Computed values

interstitially incorporated O₂ molecule in underdense amorphous InGaZnO₄ (density 5.24 g cm⁻³), site: beside a void, form at q = 0: triplet O₂, metal bonds: none on either O, EC − EF = 0 eV, reference: O₂(g) | HISS (remark: a learned potential made the glass; not checked against measurements, and a related check on crystals missed; without dispersion; one site in one model) | formation energy in charge state 0: 0.04 eV
CH₃C(CH)NCH on Si-terminated CoSi₂(111) | r2SCAN+rVV10//rev-vdW-DF2 (remark: the same calculation in rev-vdW-DF2 missed its lab check) | formation energy (gas-phase references: CH₄, NH₃, H₂): 4.83 eV
monoclinic HfO2 [P21/c], C on O's site next to Mg on Hf's site, charge +2, at a 3-fold site of O, C1 symmetry, local vibrational mode: the 2nd highest of 3, mainly a stretch of O-C | r²SCAN | fraction of the mode's kinetic energy localized on the defect's C atom: 0.60 | mode kinetic energy fraction on O at 1.33 Å from the defect's C: 0.33 | mode kinetic energy fraction on O at 1.31 Å from the defect's C: 0.06
amorphous In-Ga-O with In:Ga = 1:1, In atom (bonded to 5 O; to 6 O without the defect; 2.35 Å from the defect) at an O vacancy (charge +2; the missing O was bonded to 2 In and 1 Ga; nearest metals In at 2.1 Å, In at 2.4 Å, Ga at 2.6 Å, Ga at 3.6 Å and In at 3.7 Å) | HSE06 on r2SCAN geometries (remark: such values missed their lab check, which had only other elements; a learned potential made the glass; includes a lasting rearrangement of the glass) | ¹¹⁵In quadrupole coupling C_Q (eQV_zz/h): 224 MHz
β′-ZnAg [#221] | r²SCAN | lattice parameter a: 3.141 Å; vs lab value: a = 3.15 Å (β, CsCl type)
free-standing h-BN monolayer with an I adatom | r2SCAN+rVV10 + spin-orbit coupling (remark: the conduction band edge is a weakly bound state; such values missed their lab check) | Ec − ε(0/+1): 6.12 eV | Ec − ε(-1/0): 2.88 eV
w-aluminium nitride, complex of C incorporated on the N sublattice and a vacant N site, charge -1, spin 1/2, about Cs symmetry, nucleus: Al with 2 N at 1.90 Å and 1 C at 1.92 Å, 3.15 Å from the atom with the most spin | PBEsol on HSE06 geometries (remark: the isotropic part lacks core polarization) | ²⁷Al isotropic hyperfine coupling constant: 169 MHz | b(²⁷Al) = (A∥ − A_iso)/2: 10.7 MHz
coherent epitaxial Co film on Zn(0001) | r2SCAN+rVV10 (remark: this method missed its lab check on wetting; the reference is hcp Co, though this method puts fcc lower) | per-atom energy of deposited monolayer 1 relative to the unstrained bulk metal (negative if the film wets the substrate): 0.89 eV | layer 2 addition energy per atom, relative to the equilibrium bulk metal: -0.08 eV | layer 3 addition energy per atom, relative to the equilibrium bulk metal: 0.07 eV | energy per unit area to cover the bare substrate with one monolayer taken from the bulk metal: 2.46 J/m2
phosphorus–gallium neutral-atom pair in isolation, ΔE = E_pair − ΣE_atom, lowest electronic state identified | scalar-relativistic Hartree-Fock (remark: not checked against measurements) | energy relative to the separated atoms at R = 0.2 Å: 8835.3 eV | energy relative to the separated atoms at R = 0.25 Å: 5525.3 eV | energy relative to the separated atoms at R = 0.3 Å: 3598.0 eV | energy relative to the separated atoms at R = 0.35 Å: 2418.3 eV | energy relative to the separated atoms at R = 0.4 Å: 1690.0 eV | energy relative to the separated atoms at R = 0.45 Å: 1226.2 eV
zinc-blende gallium monophosphide, Ti interstitial | HSE06 (remark: a lower state may be missing; less sure for a partly filled d or f shell; a charge may not be stable; this method missed its lab check) | ε(+2/+3) − Ev: 0.10 eV | Ec − ε(+2/+3): 2.16 eV
monoclinic (P21/c) Hf0.5Zr0.5O2 with Y on 12.5% of the cation sites, Ti on 6.25% of the cation sites and compensating vacancies on 3.12% of the O sites, stress-free, one quasi-random Hf13Zr13Y4Ti2O62 cell | HSE06 (remark: not checked against measurements) | calculated bandgap (counting any defect levels): 4.64 eV
N_O-H complex near the amorphous Al₂O₃/bixbyite In₂O₃(001) interface, 0.1 Å past interface 1 into the bixbyite In₂O₃ | HSE06 (remark: one site in one model; includes a wider rearrangement of the stack; the passivant doesn't stay bonded at the defect; not checked against measurements) | binding energy (positive if bound) relative to interstitial H 7.3 Å into the bixbyite In2O3 (Fermi level at the VBM of bixbyite In2O3): -0.21 eV
2H-MoTe2 [P63/mmc], Ge on Te's site | DD-RSH-CAM (remark: a lower state may be missing) | ε(-1/0) − Ev: 0.89 eV | Ec − ε(-1/0): 0.25 eV
gallium mononitride [#186], wurtzite, uniaxial tension along [21̄1̄0], all other stress components relaxed | r²SCAN | minimum phonon frequency over q-points commensurate with a small supercell at a tensile strain of 22.5% (excluding acoustic modes at Γ, imaginary given as negative): 2.46 THz
RhCl(PF₃)₂* → RhCl(PF₃)* + PF₃* on C₂H₅/Rh(111) (C₂H₅ precoverage = 5.1 nm⁻²), simulation cell of 1.57 nm² in the surface plane | RPBE//rev-vdW-DF2 (remark: the reactant is unbound in this method, so this means little) | reaction barrier measured from the adsorbed reactant: 0.38 eV
gas-phase ion-pair formation e⁻ + Ta(NtBu)(NMe2) → Ta(NtBu)⁺ + NMe2⁻ + e⁻ | r2SCAN-D4//ωB97X-D3(BJ) (remark: not checked against measurements; a ground state's spin is unsure) | thermochemical threshold at 0 K: 9.98 eV
amorphous In-Ga-Zn oxide (In:Ga:Zn = 2:1:1), O atom (bonded to 2 In and 2 Zn; 2.93 Å from the defect) at interstitial H (charge -1; as H on metal; nearest metals In at 1.8 Å, Ga at 2.6 Å, Zn at 2.7 Å, Zn at 2.7 Å and In at 2.7 Å) | LAK on r2SCAN geometries (remark: such values missed their lab check; a learned potential made the glass; usually not the lowest form at this charge; includes a lasting rearrangement of the glass) | ¹⁷O NMR quadrupolar coupling parameter C_Q: 1.21 MHz
gas-phase reaction CoCp(CO)(NCMe) → CoCp(NCMe) + CO, NCMe: acetonitrile | ωB97M-V//PBE0-D3(BJ) (remark: this method missed its lab check; unsure, as CCSD(T) disagrees; a ground state's spin is unsure) | bond dissociation enthalpy, ΔH_298: 87.1 kJ mol⁻¹ | ΔG_rxn at 298 K and 1 bar: 38 kJ mol⁻¹ | ΔG_rxn at 500 K and 1 bar: 4 kJ mol⁻¹ | ΔG_rxn at 700 K and 1 bar: -30 kJ mol⁻¹
HNMe2 adsorbed on a free monolayer of WS2, adsorbed as the whole molecule, 0.72 per square nanometre | rev-vdW-DF2//r2SCAN+rVV10 (remark: not checked against measurements) | adsorption energy, negative when adsorption is favourable: -0.37 eV
InClBr + Br channel of gas-phase InClBr₂ dissociation | B2GP-PLYP-D3(BJ)//ωB97X-D3(BJ) (remark: not checked against measurements) | BDE(0 K): 3.13 eV
Al(CH₃CH(CH₂)CH₃)2* + ScI₃* → Al(CH₃CH(CH₂)CH₃)2I* + ScI₂* on the Al/Sc-terminated Al₃Sc(111) surface | r2SCAN+rVV10//rev-vdW-DF2 (remark: the same calculation in rev-vdW-DF2 missed its lab check; close to its periodic image, so may depend on the cell's size) | activation barrier from reactants adsorbed at infinite separation: 1.46 eV
polar orthorhombic (Pca21) Hf0.5Zr0.5O2 with Y on 12.5% of the cation sites and Ta on 12.5% of the cation sites, stress-free, one quasi-random Hf12Zr12Y4Ta4O64 cell, uniform polarization reversal with oxygen crossing the cation planes, through Pbcm | GGA-PBEsol (remark: not checked against measurements) | polarization switching barrier: 138.5 meV per formula unit | end-point energy difference of the switching path (final minus initial) at fixed dopant arrangement: 0.0 meV per formula unit | switched charge density along c divided by two (Ps): 67.3 μC cm⁻²
F/Si(100)-(2×1) with F-Si-Si-F dimers, etch step (*Si)2(*SiF)Si• + CH3Cl(g) → (*Si)2(*SiF)SiCl + CH3(g) (the dangling bond taking Cl from CH3Cl), periodic slab with a lateral area of 1.18 nm² | rev-vdW-DF2//r2SCAN+rVV10 (remark: not checked against measurements) | adsorption energy E_ads before reaction (negative = exothermic): -0.37 eV | E(separated products) − E(separated reactants): -0.29 eV | relative energy of the adsorbed product state (separated reactants = 0): -0.42 eV | E_des of the gaseous product: 0.12 eV
Pt(CH₂)(CH₃) on the (111) surface of platinum | r2SCAN+rVV10//rev-vdW-DF2 (remark: the same calculation in rev-vdW-DF2 missed its lab check) | ΔEf (vs. Pt(s), CH₄(g), H₂(g)): 1.37 eV
BaCeO₃ (perovskite), orthorhombic Pnma, fully relaxed, pseudocubic setting with a ≤ b ≤ c | PBEsol on r2SCAN+rVV10 geometries (remark: not checked against measurements) | average a-axis dynamical effective charge of barium: 2.58 e | average Born effective charge of Ba along the b axis: 2.73 e | Born effective charge along c averaged over all Ba ions: 2.73 e | average a-axis dynamical effective charge of cerium: 5.62 e | average Born effective charge of Ce along the b axis: 5.59 e | Born effective charge along c averaged over all Ce ions: 5.59 e
4H-carborundum, Nb incorporated on the Si sublattice, 4H polytype, quasicubic silicon site, +1 charge state | HSE06 (partly with r2SCAN force constants) + T-matrix (remark: not checked against measurements; the defect's scattering is probably a little low; a weak resonance can come from the cell's size; from a small supercell, whose images affect the defect strongly) | frequency of resonant phonon scattering: 4.6 THz
adsorbed Ti(HN(CH₃)₂)(NH) on the nitrogen/titanium-terminated (100) surface of TiN | rev-vdW-DF2 (remark: this method missed its lab check) | ΔE_form (ref. Ti(s), CH₄(g), NH₃(g), H₂(g)): 1.12 eV
methylated amorphous SiO₂ with 2.8 Si-CH₃/nm² and 1.4 OH/nm² (model of SiOCH), reaction O-H* + HfCl4 → O-HfCl3* + HCl at a full inhibitor layer of bis(dimethylamino)dimethylsilane (bound by SiMe2(NMe2)2 + H* → SiC4H12N* + C2H7N; 0.7 per nm²), 1.45 nm² surface unit cell, gas-phase pressure of 10 Pa | transition-state theory on ωB97M-V//r2SCAN+rVV10 (remark: not checked against measurements; one patch of a glass that a learned potential made; the slab may have a lower form; with estimated vibrations) | base-10 logarithm of the per-site net rate in s⁻¹ at 150 °C, assuming no competing reactions: -1.9 | base-10 logarithm of the per-site net rate in s⁻¹ at 250 °C, assuming no competing reactions: -1.6 | base-10 logarithm of the per-site net rate in s⁻¹ at 350 °C, assuming no competing reactions: -1.3
a-InGaZnO (In:Ga:Zn = 4:2:3), O atom (bonded to 2 In and 1 Zn; 3.26 Å from the defect) at an O vacancy (charge +2; the missing O was bonded to 1 In, 1 Ga and 1 Zn; nearest metals Zn at 2.1 Å, Ga at 2.4 Å, In at 2.5 Å, In at 3.0 Å and Zn at 3.0 Å) | r²SCAN (remark: such values missed their lab check; a learned potential made the glass) | ¹⁷O NMR quadrupolar coupling parameter C_Q: 5.71 MHz | asymmetry ηQ of the quadrupole coupling tensor: 0.40
the gas-phase dissociative ionization e⁻ + GaH(OMe)2 → GaH(OMe)⁺ + OCH3 + 2 e⁻ | PBE0-D3(BJ)//ωB97X-D3(BJ) (remark: not checked against measurements) | thermochemical threshold at 0 K: 10.75 eV
Ir(111), with a quarter layer of O in fcc hollows (2×2), surface Ir atom (bonded to H and 9 Ir; 1.2 Å below the adsorbate-free surface's top heavy atom) beside intact adsorbed SiHMe3, coverage 0.98 per nm² | r2SCAN on r2SCAN+rVV10 geometries (remark: at best metastable, as a reacted form is lower) | Q_Bader of Ir (ground state): -0.02 e | q_Bader(Ir) with the core hole (hole charge included): -0.18 e
diamond (100) surface, initially bare with (2×1) symmetric dimers, with 19.8 × 10¹⁴ F atoms/cm² adsorbed, removal of one surface atom as CF4(g), lateral cell area of 1.01 nm² | RPBE//r2SCAN+rVV10 (remark: not checked against measurements; a rebuilt layer, which a real surface needn't reach; an upper bound; r2SCAN+rVV10's magnetism here may be an artefact; this coverage is unstable against its neighbours, or a lower structure was missed) | minimum removal energy over the sites sampled, any ligands coming from the surface: -2.26 eV